In the lab, C (Fd-3m) shows a band gap of 5.48 eV (diamond, 298 K). optB88-vdW gives C [Fd-3m] a calculated bandgap of 4.29 eV.
HSE06@PBE predicts that SnGa<sub>2</sub>CaO<sub>6</sub> [R-3, #148] (at 3 GPa) has a calculated bandgap of 5.05 eV.